With r2SCAN+U, we obtain for Li2V6O15 (space group C2/m) an average Bader charge of Li of 0.93 e, an average Bader charge of V of 2.29 e and an average Bader charge of O of -1.04 e.

With DFT (r2SCAN), we obtain for RaCO3 (space group Pnma) an EFG tensor eigenvalue Vzz for Ra of 6.42 ×10²¹ V/m², a Ra quadrupolar asymmetry parameter ηQ of 0.41, an EFG tensor eigenvalue Vzz for C of 3.05 ×10²¹ V/m² and a C quadrupolar asymmetry parameter ηQ of 0.00.

With DFT (r2SCAN), we obtain for SrPt2SnSi (space group P4/nmm) an average volume per atom of 20.5 Å³ per atom.

Calculations on K3CeF8 (space group Pm-3m) with DFT (r2SCAN) yield a number of electrons in occupied 3p states per K atom of 6.0, a centre of gravity of the occupied K 3p states with respect to the Fermi energy of -8.97 eV, a number of electrons in occupied 5d states per Ce atom of 1.1, a centre of gravity of the occupied Ce 5d states with respect to the Fermi energy of -2.12 eV, a number of electrons in occupied 4f states per Ce atom of 0.8 and a centre of gravity of the occupied Ce 4f states with respect to the Fermi energy of -1.07 eV.